First-principles data

Task: estimate the ωB97M-V//PBE0-D3(BJ) result for the gas-phase reaction PH2(nPr) → PH3 + propene (remark: not checked against measurements).
Answer: ΔrH(298 K) 89.7 kJ mol⁻¹, reaction Gibbs free energy at 298 K and 1 bar 43 kJ mol⁻¹, reaction Gibbs free energy at 500 K and 1 bar 12 kJ mol⁻¹ and reaction Gibbs free energy at 700 K and 1 bar -20 kJ mol⁻¹